Mg4MoRh5 (space group P4/mmm)
functional: r2SCAN
interband ε2 at 3 eV: 12
interband ε2 at 5 eV: 6.6

NbWMo2 (space group P4/mmm)
functional: r2SCAN
interband ε2 at 3 eV: 22
interband ε2 at 5 eV: 22